a shorted capacitor of polar (Pca21) Hf0.5Zr0.5O2 (111) between Ru(0001) electrodes, 6 cation planes thick, ordered alloy, hcp Ru strained to fit the film, abrupt single-domain model, polarization counted from cubic fluorite, with La in place of all the outermost cations and 1/2 O removed for each outermost cation at its top interface, polarized toward the top interface
functional: r2SCAN+rVV10
remark: not checked against measurements
E<sub>z</sub> in the film (+z along the out-of-plane polarization): 3.0 MV/cm